Task: estimate the PBE result for OsSnTe in Pmn21.
Answer: atomic volume 22.3 Å³/atom

Q: What does PET-OMat-S+D3(BJ) (machine-learned potential) give for Zn2SnGeN4 in Pc (at 7.5 GPa)?
A: The atomic volume is 12.0 Å³/atom.

Task: estimate the PBE result for LaCo3As3 in P63/mmc.
Answer: atomic volume 18.4 Å³/atom

Q: What does PBE give for L12 PdNi3?
A: The atomic volume is 12.1 Å³/atom.

Q: What does PBE give for Ni4Pd3 in R-3m, no. 166 (no spin)?
A: The atomic volume is 12.9 Å³/atom.

Task: estimate the GFN1-xTB (tight binding) result for V6TaN7 in R-3, no. 148.
Answer: atomic volume 7.7 Å³/atom

Task: estimate the PBEsol result for SrMg in Pm-3m.
Answer: atomic volume 35.3 Å³/atom

Q: What does PET-MAD-S 1.6 (machine-learned potential) give for VTi2CN2 in P-3m1, no. 164 (-1.6% uniaxial strain along [0001])?
A: The atomic volume is 9.4 Å³/atom.

Q: What does PET-OMAD-S (machine-learned potential) give for SnInAg9Au in P4mm, no. 99 (-2% uniaxial strain along [001])?
A: The atomic volume is 17.4 Å³/atom.

Q: What does PBEsol give for Cd5ZnS5Se in P31m?
A: The atomic volume is 24.2 Å³/atom.

Q: What does rev-vdW-DF2 give for tin carbide in R3m, no. 160?
A: The atomic volume is 17.4 Å³/atom.

Q: What does MACE-MPA-0 (machine-learned potential) give for VNbO4 in Cmmm?
A: The atomic volume is 11.6 Å³/atom.